First-principles data

| Crystal | Case | Functional | Remark | +1/0 CTL relative to the Si0.75Ge0.25 VBM [eV] |
|---|---|---|---|---|
| S on Si's site near the interface of SiO2 on Si0.75Ge0.25(001) strained to Si | 3.9 Å into the Si0.75Ge0.25 from interface 1 | HSE06 | one site in one model; this method missed its lab check | 0.54 |